Computed values

Si atom occupying an W site in amorphous WN, averaged over the different sites by DFT (r2SCAN) (remark: not checked against measurements; a learned potential made the glass; some hops don't start from their lowest state; sites were chosen for an easy hop of the host's atom) => barrier to hop into a neighbouring W vacancy 0.52 eV
Al atom occupying an W site in amorphous W64B20N16, averaged over the different sites by DFT (r2SCAN) (remark: not checked against measurements; a learned potential made the glass; other atoms move most in some hops; some hops don't start from their lowest state; sites were chosen for an easy hop of the host's atom) => barrier to hop into a neighbouring W vacancy 0.09 eV, activation energy of the vacancy hop relative to W's own (barrier difference less binding) -0.92 eV
P on W's site in amorphous W2N, mean over sites by RPBE on r2SCAN geometries (remark: not checked against measurements; a learned potential made the glass; some hops end in hardly any well; only 2 sites gave a value; sites were chosen for an easy hop of the host's atom) => barrier to hop into a neighbouring W vacancy 1.49 eV
Ga on W's site in amorphous WN, mean over sites by DFT (r2SCAN) (remark: not checked against measurements; a learned potential made the glass; only 1 site gave a value; sites were chosen for an easy hop of the host's atom) => barrier to hop into a neighbouring W vacancy 0.19 eV
Ta atom occupying an W site in amorphous W2N, averaged over the different sites by PBEsol on r2SCAN geometries (remark: not checked against measurements; a learned potential made the glass; some hops don't start from their lowest state; sites were chosen for an easy hop of the host's atom) => barrier to hop into a neighbouring W vacancy 1.23 eV
Si atom occupying an W site in amorphous W36Si14N50, averaged over the different sites by PBEsol on r2SCAN geometries (remark: not checked against measurements; a learned potential made the glass; some hops end in hardly any well; the glass settled further at some sites; sites were chosen for an easy hop of the host's atom) => barrier to hop into a neighbouring W vacancy 0.98 eV